DFT results

1. Ge1 O8 Pb1 S2 in #166: r2SCAN0 theoretical band gap 5.27 eV
2. GeSn8C in R3m: GFN1-xTB (tight binding) V/N 28.1 Å3/atom
3. ordered Ca₃Mo₀.₅W₁.₅O₉ in #146: GGA-PBEsol heat of formation -2.74 eV per atom
4. Ga2 Mg1 Te4 in #97, at 4 GPa: LDA density of states within about 0.2 eV of the Fermi energy 0.108 states/eV per atom